crystal	case	theory	remark	result
amorphous HfO2 with 6.7 OH per nm²	reaction O-H* + HfCp(OMe)3 → O-Hf(OMe)3* + CpH (HfCp(OMe)3 = (cyclopentadienyl)trimethoxohafnium) at a full inhibitor layer of (dimethylamino)trimethylsilane (bound by SiMe3(NMe2) + H* → SiC3H9* + C2H7N; 2.5 per nm²), 1.19 nm² cell	HSE06-D3(BJ)//r²SCAN+rVV10	not checked against measurements; one patch of a glass that a learned potential made	transition-state energy (relative to the separated reactants) 1.31 eV; activation barrier (from the adsorbed state) 2.30 eV; shift of the transition-state energy by the inhibitor (inhibited less uninhibited surface, each at its best site) 2.91 eV; reaction energy (from the separated reactants to the adsorbed products) 1.08 eV; reaction energy (from the separated reactants to the separated products) -0.67 eV
bare W(110) surface	reaction SiH3(NSi2H6) → SiH3* + NSi2H6* at a full inhibitor layer of aniline (bound by aniline → C6H6N* + ½ H2; 2.7 per nm²), in-plane cell area 1.48 nm²	r²SCAN+rVV10	not checked against measurements; an unconfirmed saddle; other bonds change too; the true top may be higher	transition-state energy (relative to the separated reactants) -1.29 eV; shift of the transition-state energy by the inhibitor (inhibited less uninhibited surface, each at its best site) 5.05 eV
bare Ru(0001) surface	reaction [C8H18O3P]H* + HfCp(NMe2)3 → [C8H18O3P]Hf(C5H5)(NMe2)2* + HNMe2 (HfCp(NMe2)3 = (cyclopentadienyl)tris(dimethylamido)hafnium) at a full inhibitor layer of octylphosphonic acid (bound by OctPO3H2 → PC8H18O3* + ½ H2; 5.7 per nm²), in-plane cell area 1.57 nm²	r²SCAN+rVV10	not checked against measurements; a lower path may exist; a structure isn't fully relaxed; an inhibitor lifts off the surface, over an unknown barrier; from a constrained structure, not a true saddle	transition-state energy (relative to the separated reactants) 10.55 eV; activation barrier (from the adsorbed state) 11.04 eV
amorphous SiO2 with 4.1 OH/nm²	reaction O-[C3H9Si]* + GaCl3 → O-GaCl2* + [C3H9Si]Cl at a full inhibitor layer of (dimethylamino)trimethylsilane (bound by SiMe3(NMe2) + H* → SiC3H9* + C2H7N; 2.8 per nm²), in-plane cell area 1.45 nm²	r²SCAN+rVV10	not checked against measurements; one patch of a glass that a learned potential made; the slab has a lower form	transition-state energy (relative to the separated reactants) 0.84 eV; activation barrier (from the adsorbed state) 1.52 eV; reaction energy (from the separated reactants to the adsorbed products) -0.03 eV; reaction energy (from the separated reactants to the separated products) -0.01 eV
clean (100)-oriented TiN surface	reaction [C6H5N]H* + Y(MeCp)3 → [C6H5N]Y(MeCp)2* + MeCpH (Y(MeCp)3 = tris(methylcyclopentadienyl)yttrium) at a full inhibitor layer of aniline (bound by aniline → C6H6N* + ½ H2; 4.5 per nm²), less one molecule per cell,, in-plane cell area 1.78 nm²	r²SCAN+rVV10	not checked against measurements; from a constrained structure, not a true saddle	transition-state energy (relative to the separated reactants) 2.93 eV; activation barrier (from the adsorbed state) 3.74 eV
bare Cu(100) surface	reaction Ru(EtCp)2 → C14H17Ru* + H* (by C-H scission; Ru(EtCp)2 = bis(ethylcyclopentadienyl)ruthenium), in-plane cell area 1.01 nm²	r²SCAN+rVV10	this method missed its lab check on barriers	transition-state energy (relative to the separated reactants) -0.12 eV